Computed values

transition-state theory on rev-vdW-DF2//r2SCAN+rVV10 run on bare TiN(100), reaction Ru(tmm)(CO)3 → Ru(tmm)(CO)2* + CO* (Ru(tmm)(CO)3 = tricarbonyl(trimethylenemethane)ruthenium) at a full inhibitor layer of dichlorodimethylsilane (bound by SiMe2Cl2 → SiC2H6Cl* + Cl*; 1.7 per nm²), less one molecule per cell,, 1.78 nm² cell, gas at 10 Pa (remark: not checked against measurements; from a constrained structure, not a true saddle; with estimated vibrations) finished: lg(k_rev/s⁻¹), T = 250 °C = 9.8
transition-state theory on rev-vdW-DF2//r2SCAN+rVV10 run on Mo (110), bare, reaction C3H10NSi* → CH3* + C2H7NSi* at a full inhibitor layer of hexamethyldisilazane (bound by SiMe3(NHSiMe3) → SiC3H10N* + SiC3H9*; 1.3 per nm²), 1.54 nm² surface unit cell (remark: r2SCAN+rVV10 missed its lab check on layers' densities and losses; the products may lie far above their lowest places; with estimated vibrations) finished: lg(k_rev/s⁻¹), T = 250 °C = 0.1
transition-state theory on HSE06-D3(BJ)//r2SCAN+rVV10 run on amorphous HfO2 with 6.7 OH/nm², reaction [C6H6N]* + Hf(OiPr)4 → OiPr* + [C6H6N]Hf(OiPr)3 (Hf(OiPr)4 = tetraisopropoxohafnium) at a full inhibitor layer of aniline (bound by aniline + OH* → C6H6N* + H2O; 4.2 per nm²), 10 Pa gas pressure, 1.19 nm² cell (remark: not checked against measurements; from a constrained structure, not a true saddle; one patch of a glass that a learned potential made; with estimated vibrations) finished: lg(k_rev/s⁻¹), T = 250 °C = 1.5, log10 of the reactive sticking probability at 250 °C = -17.4
transition-state theory on r2SCAN+rVV10 run on Cu (100), bare, reaction Ru(EtCp)2 → C14H17Ru* + H* (by C-H scission; Ru(EtCp)2 = bis(ethylcyclopentadienyl)ruthenium) at a full inhibitor layer of (dimethylamino)trimethylsilane (bound by SiMe3(NMe2) → SiC5H14N* + ½ H2; 2.0 per nm²), less one molecule per cell,, 10 Pa gas pressure, 1.01 nm² cell (remark: not checked against measurements; with estimated vibrations) finished: lg(k_rev/s⁻¹), T = 250 °C = 4.9, log10 of the reactive sticking probability at 250 °C = -3.7
transition-state theory on r2SCAN+rVV10 run on W (110), bare, reaction MoCp2H2 → MoH(C5H5)2* + H* (MoCp2H2 = bis(cyclopentadienyl)dihydridomolybdenum) at a full inhibitor layer of aniline (bound by aniline → C6H6N* + ½ H2; 2.7 per nm²), 10 Pa gas pressure, 1.48 nm² cell (remark: not checked against measurements; a higher saddle may lie on the way; a spectator ligand has slipped on or left its metal; from a constrained structure, not a true saddle; other bonds change too; the inhibitors move aside, over an unknown barrier; the top may be a constrained point on the way into the layer; with estimated vibrations) finished: lg(k_rev/s⁻¹), T = 250 °C = 12.4
transition-state theory on rev-vdW-DF2//r2SCAN+rVV10 run on bare Ru(0001), reaction TiI4 → TiI3* + I* at a full inhibitor layer of aniline (bound by aniline → C6H6N* + ½ H2; 1.9 per nm²), 1.57 nm² cell, gas at 10 Pa (remark: not checked against measurements; from a constrained structure, not a true saddle; other bonds change too; the inhibitors move aside, over an unknown barrier; with estimated vibrations) finished: lg(k_rev/s⁻¹), T = 400 °C = 12.2, log10 of the reactive sticking probability at 400 °C = 0.0